SnGe₃Pb₈ (P3m1, trigonal); LDA; DOS within ~0.4 eV of E_F 0.269 states/eV per atom
Bi₂AsSe (C2/m, monoclinic); BEEF-vdW; DOS within ~0.4 eV of E_F 0.467 states/eV per atom